BaCu2Te2 (space group I4/mmm)
functional: DFT-r2SCAN
hole mass (harmonic mean over directions): 0.314 m_e

CsNaSeF6 (space group P312, No. 149)
functional: PBEsol+D3(BJ)
remark: doubtful
mean electron mass: 1.74 m_e

M'-YTaO4 (space group P2/c, No. 13), -1.5% biaxial strain in the (010) plane
functional: DFT-PBEsol
lowest optical phonon at the zone centre (negative if imaginary): 120.8 cm⁻¹
mean electronic relative permittivity: 4.699
long-wavelength refractive index (mean over directions): 2.168

ScHfN2 (space group R-3m, No. 166)
functional: DFT-r2SCAN
volume: 11 Å³/atom

Zr2N (space group R-3m, No. 166)
functional: DFT (LDA)
volume: 16 Å³/atom

Sr2AuO2Cl (space group R-3m, No. 166)
functional: PET-OMAD-S (machine-learned potential)
lowest optical phonon at the zone centre (negative if imaginary): 52.22 cm⁻¹
mean lattice thermal conductivity at 300 K: 2.778 W/(m K)
lattice thermal conductivity across the c axis at 300 K: 3.122 W/(m K)
lattice thermal conductivity along the c axis at 300 K: 2.090 W/(m K)
mean lattice thermal conductivity at 300 K with a single isotope of each element: 2.799 W/(m K)

LiBaBO3 (space group C2/m, No. 12)
functional: DFT-HSE06
remark: doubtful: it includes the strain energy of another functional's geometry
energy of formation: -2.6 eV/atom

FeNi7 (space group Fm-3m, No. 225)
functional: EAM (force field)
longitudinal speed of sound in a polycrystal: 5.579 km/s
transverse speed of sound in a polycrystal: 2.975 km/s
elastic Debye temperature: 445.2 K

NbFeNiGa (space group I-4m2, No. 119)
functional: r²SCAN+rVV10
density of states within about 0.4 eV of the Fermi level: 0.373 states/eV per atom
spin polarisation near the Fermi level: 20.85 %
largest spin moment on one atom: 1.501 μB

Mg3CdO4 (space group P4/nmm, No. 129)
functional: SevenNet-0 (machine-learned potential)
elastic constant C44: 72.16 GPa
Poisson's ratio (Hill average): 0.309
longitudinal speed of sound in a polycrystal: 7.205 km/s
transverse speed of sound in a polycrystal: 3.791 km/s
elastic Debye temperature: 569.0 K

MgIn2SnS4 (space group I-42m, No. 121)
functional: PET-OMAD-S (machine-learned potential)
volume: 24 Å³/atom

Ni8Al3C (space group P422, No. 89)
functional: AM05
density of states within about 0.4 eV of the Fermi level: 0.701 states/eV per atom